crystal  case  theory  remark  harmonic wavenumber [cm-1]
low-cristobalite SiO₂(101) (single-silanol coverage: 4.9 nm⁻²)  band of the bend of OH bonded to Si (mixed with the Si-O stretch of OH bonded to Si; motion of the slab's own bonds; the lower in wavenumber of 2 such; one mode per cell) at the reacting site before the step O-SiMe3* + [AlMe2(OiPr)]2 → O-Al2Me3(OiPr)2* + SiMe4 (earlier: SiMe3(NMe2) binds at O-H and loses NMe2 as HNMe2), 1.6 nm² surface cell  rev-vdW-DF2  such values missed their lab check in r2SCAN+rVV10  867